- clean (110) surface of molybdenum, N atom (bonded to 2 C and Si, and to Mo of the surface) of intact adsorbed SiH3(NMe2), coverage 0.89 per nm²: PBEsol ΔSCF on r²SCAN+rVV10 geometries (remark: not checked against measurements; at best metastable, as a reacted form is lower) core-level N 1s binding-energy shift (relative to N bonded to 2 C and Si in gaseous SiH3(NMe2), after adding the adsorbate-free surface's work function) -0.77 eV
- HfO2 in Pca21, C on O's site, on the O site with 4 Hf neighbours at a mean 2.18 Å, net spin 1 μB at charge +3 and 0 μB at charge +2: r²SCAN (remark: it has rearranged away from the named sites; this method missed its lab check) (+3/+2) charge transition level above the VBM 2.15 eV, (+3/+2) charge transition level below the CBM 2.79 eV
- gas-phase reaction CoCp2 + SiF(OSiH3)3 → CoCpF + Si(OSiH3)3(cyclo[CHCHCHCHCH]), second reactant: a molecular model of a fluoride; surface modeled: silica: PW6B95-D3(BJ)//ωB97X-D3(BJ) (remark: not checked against measurements) H(products) − H(reactants) at 298 K 186.4 kJ mol⁻¹
- step CH₃OH* + Cl* → CH₃O* + HCl* on Rh(211) with a preadsorbed Cl coverage of 5.6 nm⁻², 1.07 nm² cell: RPBE//rev-vdW-DF2 (remark: the clean surface's value is doubtful) ΔΔE_TS (covered − clean, each vs. gas phase) 1.22 eV
- bare Ir(111), surface Ir atom (bonded to 9 Ir, and to Al of the adsorbate; level with the adsorbate-free surface's top heavy atom) beside intact adsorbed Al(NMe2)3, coverage 0.98 per nm²: PBEsol ΔSCF on r²SCAN+rVV10 geometries (remark: its lab check passed, but had no case like this) Ir 4f7/2 BE (vs. EF, one-point calibration to experiment) 60.30 eV, binding energy offset of the iridium 4f7/2 photoemission peak from the substrate's own peak -0.51 eV
- Ti2CN in I41/amd, Ni migration by the vacancy mechanism, an ordered alloy, on Ti's site, paired with a vacancy of Ti: optB86b-vdW on r²SCAN geometries (remark: the same calculation in r2SCAN missed its lab check) diffusion activation energy at constant vacancy concentration 3.19 eV
- tetragonal Al₂Cu in #140, randomly placed Pd atoms on Cu sites, 11.9 per 100 lattice sites, or 36% of the Cu sites: GGA-PBEsol ρ 4.91 g/cm^3, volumetric strain with respect to the ideal crystal with an equal number of sites (error bar of at least 0.5 percentage points) 3.4 %
- zircon-type ZrSiO₄, P(Si) center, charge -2, spin 1/2, about C1 symmetry, nucleus: Zr with 8 O at 2.10 to 2.34 Å, 3.1 Å from the atom with the most spin: PBEsol on HSE06 geometries (remark: this charge is never the stable one) quadrupole interaction constant eQV_zz/h for zirconium-91 33.8 MHz, site spin magnetisation (Voronoi-cell integration) 0.056 electrons
- low-cristobalite SiO₂(101) (single-silanol coverage: 4.9 nm⁻²), band of the Si-O stretch of O bonded to Hf and Si (mixed with the Hf-O stretch of O bonded to Hf and Si; one mode per cell) at the reacting site after the step O-HfCl3* + H2S → O-HfCl2(SH)* + HCl (earlier: HfCl4 binds at O-H and loses Cl as HCl), 1.6 nm² cell: rev-vdW-DF2 (remark: such values missed their lab check in r2SCAN+rVV10; the product may have lower forms) harm. freq. 996 cm⁻¹
- halite-structured AlN with a cation-site Si occupancy of 4.17% and an anion-site C occupancy of 4.17%, stress-free, one quasi-random Al46Si2C2N46 cell: r²SCAN (remark: the same calculation in HSE06 missed its lab check) computed band gap (counting any defect levels) 4.44 eV
- AlN, Li(Al) center, charge -1, spin 1/2, about C3v symmetry, nucleus: Al with 4 N at 1.82 to 1.92 Å, 3.77 Å from the atom with the most spin, mean of 6 alike: r²SCAN on HSE06 geometries e²qQ/h of ²⁷Al -6.66 MHz, site spin magnetisation (Voronoi-cell integration) -0.001 electrons
- InAl3P4 in P-43m, interstitial Cl, an ordered alloy: r²SCAN (remark: the guest may have taken a host atom's site) Bader charge on Cl for defect charge state q = +3 -0.93 e
- SiHI₂/CO-covered δ-Ni₂Si(100) (b < a < c, Ni-terminated, 5.7 CO/nm²), 1.05 nm² cell: r²SCAN+rVV10//rev-vdW-DF2 (remark: the same calculation in rev-vdW-DF2 missed its lab check on clean surfaces; the layer rearranges into a higher form than its reference, and a lower one may exist; an adsorbed state may be short-lived) change in adsorption energy relative to the clean surface (positive = weaker binding) 0.95 eV
- CdTe (F-43m) with As on 6.25% of the Te sites (9.0×10²⁰ cm⁻³), periodic array of neutral dopants, at the undoped r2SCAN+rVV10 lattice, no spin-orbit coupling: HSE06 on r²SCAN geometries (remark: not checked against measurements) EV − EF (undoped host with the same number of holes in jellium) 0.209 eV
- amorphous In-Ga-Zn oxide (In:Ga:Zn = 4:1:1), O atom (neighbours Ga at 1.85 Å (which has 4 O), In at 2.06 Å (5 O), In at 2.14 Å (5 O); 2.33 Å from the defect) at an O vacancy (charge +2; the missing O was bonded to 2 In and 1 Ga; nearest metals In at 2.5 Å, Ga at 2.6 Å, In at 2.6 Å, In at 3.2 Å and In at 3.5 Å), 1 eV broadening, energy scale calibrated to ZnO's measured peak: r²SCAN with a full core hole (remark: not checked against measurements; a learned potential made the glass) O K-edge XAS peak cross-section (1st of 3 peaks) 1.29 Mb, O K-edge XANES peak height (absolute cross section, 2nd of 3 peaks) 0.66 Mb, O K-edge XANES intensity at the top of peak 3 of 3 (as a cross section) 0.43 Mb
- H_i defect in amorphous In-Si oxide, cation ratio In:Si = 14:1: HISS + transition-state theory with r²SCAN prefactors (remark: a learned potential made the glass; the activation energy is too high, to judge by measurements on In-Ga-Zn oxides) standard deviation over samples of Ea for defect diffusion, charge state +1, T from 100 to 400 °C 0.15 eV
- 4H-SiC in #186, Ga(Si)–C(Si) pair, 4H polytype, charge 0, spin 1/2, on the hexagonal site of Si and the quasi-cubic site of Si, about Cs symmetry, nucleus: Ga with 4 C at 1.97 to 2.20 Å, part of the defect, 2.2 Å from the atom with the most spin: r²SCAN on HSE06 geometries CQ(⁶⁹Ga) 52.1 MHz, site spin magnetisation (Voronoi-cell integration) 0.044 electrons
- gas-phase TS for protolytic formation of SiHCl₂SCH₃ from SiHCl₃ and CH₃SH with release of HCl, singlet path: ωB97X-D3(BJ) bond-breaking Si···Cl distance 2.61 Å, order of the breaking silicon-chlorine bond from Mayer analysis 0.50, bond-breaking H···S distance 1.46 Å, order of the breaking hydrogen-sulfur bond from Mayer analysis 0.68, length of the forming Si–S bond 2.23 Å, Mayer bond order of the forming Si-S bond 0.87
- gas-phase silylation Cu(acac)2 + SiH₂Cl₂ → Cu(SiHCl₂)(acac) + Hacac, Hacac: acetylacetone (enol), acac: acetylacetonate: transition-state theory with Eckart tunneling on PBE0-D3(BJ)//ωB97X-D3(BJ) (remark: not checked against measurements) base-10 logarithm of the limiting high-pressure rate constant k∞ in cm³ molecule⁻¹ s⁻¹ at 100 °C -30.7, base-10 logarithm of the limiting high-pressure rate constant k∞ in cm³ molecule⁻¹ s⁻¹ at 200 °C -27.3, base-10 logarithm of the limiting high-pressure rate constant k∞ in cm³ molecule⁻¹ s⁻¹ at 300 °C -25.1, base-10 logarithm of the limiting high-pressure rate constant k∞ in cm³ molecule⁻¹ s⁻¹ at 400 °C -23.5
- clean (100) surface of copper, C atom (in C2H6Al; bonded to 3 H and Al) of the adsorbed product of the step AlMe3 → AlMe2* + Me*, coverage 0.99 per nm²: PBEsol ΔSCF on r²SCAN+rVV10 geometries (remark: not checked against measurements; the product may have lower forms) ΔBE(C 1s) vs. C bonded to 3 H and Al in AlMe3(g) (adsorbate-free surface work function added) -1.50 eV
- hydrogen-occupied oxygen vacancy (one H) in a-In-Sn-Zn-O, metal atomic ratio In:Sn:Zn = 3:1:2: DD-PBE0 (remark: a learned potential made the glass; not checked against measurements; only 6 of 12 sites gave a value; in r2SCAN it would probably ionise first at some sites) standard deviation over sites of the lowest single-hop migration barrier for H moving between metal atoms, charge state +1 0.59 eV
- α-BeO, Bᵢ center, charge +3, no free-carrier scattering, 1e20 defects/cm³, 300 K, relaxation-time approximation: HSE06 (partly with r²SCAN force constants) + T-matrix and Boltzmann transport (remark: the same calculation in r2SCAN missed its lab check on dopants that give free carriers; the defect's scattering is probably a little low) phonon frequency f_50 at 50% of the accumulated κph 6.4 THz, mean free path below which phonons carry 50% of the heat 65 nm
- amorphous In-Ga oxide (In:Ga = 1:2), O atom (bonded to 1 In and 2 Ga; 2.82 Å from the defect) at an O vacancy holding two H (charge +2; as one H on metal and a hydroxyl; the missing O was bonded to 2 Ga; nearest metals Ga at 1.8 Å, Ga at 2.0 Å, Ga at 2.7 Å, In at 3.3 Å and In at 3.5 Å): r²SCAN (remark: not checked against measurements; a learned potential made the glass; without the cell's charged background, about 0.2 eV higher per unit of positive charge; with the core hole its sign may differ) initial-state O 1s binding energy relative to the average for oxygen in the defect-free film 0.59 eV, O 1s binding energy shift without final-state effects, relative to the same atom in the absence of the defect 0.12 eV
- O interstitial near the amorphous Al₂O₃/amorphous In₃GaZn₂O₈ interface, 5.0 Å into the amorphous Al2O3 from interface 2, bonded to 2 Al + 1 O at charge 0, bonded to 3 Al at charge -2, Fermi level at the VBM of amorphous In3GaZn2O8, against O2 molecules: r²SCAN (remark: one site in one model; its depth differs with its charge; not checked against measurements) E_f (q = -1) 1.95 eV, E_f (q = -2) 2.52 eV
- Cu-for-Si substitution at the commensurate tetragonal MoSi₂(110)/β-Si₃N₄(0001) interface, substituting on the most open Si site, one solute atom per 0.53 nm², matched at 3:1 surface cells, rotated by 29.9°, Si3N4 strained by 3.1% and 2.8%: r²SCAN (remark: not checked against measurements; an idealized interface, with no sites tried inside the Si3N4) segregation energy from substitutional solution in the MoSi₂ bulk (negative when the solute is bound) 0.22 eV
- In-Ga-Zn oxide (amorphous, 1:3:6 metal atomic ratio), Zn atom (bonded to 5 O at 1.94 to 2.28 Å), defect-free, quenched sample 5: r²SCAN (remark: such values missed their lab check; a learned potential made the glass) ⁶⁷Zn quadrupolar coupling constant C_Q -20.1 MHz, quadrupolar asymmetry parameter ηQ 0.70
- AlH(CH3) adsorbed on Al/Sc-terminated Al3Sc(111) precovered with 5.2 I per nm², 1.16 nm² cell: optB88-vdW//rev-vdW-DF2 (remark: the same calculation in rev-vdW-DF2 missed its lab check on clean surfaces) reaction energy for formation from Al(s) and CH₄(g) -0.15 eV
- MgO in Fm-3m, Ti on Mg's site, charge 0, spin 1, about C2h symmetry, nucleus: Ti with 6 O at 2.14 to 2.19 Å, part of the defect and with the most spin: r²SCAN on HSE06 geometries (remark: transition-metal guests' couplings missed their lab check; the orbital term is left out, and may be large; in a test radical the isotropic part was over 25% off the all-electron value) A_dip(⁴⁷Ti) (A∥ = A_iso + 2A_dip) -6.78 MHz
- cubic Nb in #229, beryllium diffusing interstitially: RPBE on r²SCAN geometries (remark: not checked against measurements; activation energies built on it missed their lab check) migration barrier in all three dimensions 0.25 eV
- ordered Hf₀.₅Zr₀.₅O₂ in #7, Al(Hf) center, net spin 2 μB at charge +1 and 1 μB at charge 0: HSE06 + one-dimensional multiphonon theory (remark: the same atoms are lower as another defect; the host also self-traps holes; from an extrapolated curve; such values missed their lab check badly, and real capture can be far faster) direct multiphonon hole capture cross-section at 300 K, charge state 0 2.9e-16 cm², direct multiphonon hole capture cross-section at 150 K, charge state 0 1.2e-16 cm², direct multiphonon hole capture cross-section at 450 K, charge state 0 4.8e-16 cm², Cp (300 K, direct multiphonon capture, defect charge q = 0 before capture) 2.2e-09 cm³/s, apparent activation energy Eσ for hole capture at charge 0, from the cross-section near 300 K 0.03 eV
- vapor-phase conversion of MoO₂Br₂ and TiCl₄ into MoO₂BrCl and TiBrCl₃ by exchange of ligands: ωB97X-D3(BJ) ΔSTS (298 K, 1 bar, singlet, step 2 of 2, vs. separated reactants) -171.9 J/(mol K), ZPE(TS) − ΣZPE(separated reactants) for step 2 of 2 on the singlet path 1.8 kJ mol⁻¹
- Sr:HfO₂, monoclinic P21/c, with Sr on 3.12% of cation sites, compensating V_O on 1.56% and uncompensated V_O on 3.12% of O sites, stress-free, one quasi-random Hf31SrO61 cell: HSE06 on r²SCAN+rVV10 geometries (remark: not checked against measurements) E − E_Pca2_1 -46.3 meV per formula unit